First-principles data

Si(111)(2×2) + 3.9 H/nm², adsorbed on the bare adatom–rest-atom surface, removal of one surface atom as SiH2(g), 1.53 nm² cell
functional: rev-vdW-DF2//r2SCAN+rVV10
remark: not checked against measurements; an upper bound
lowest removal energy found among the sites, with any ligands supplied by the surface: 4.91 eV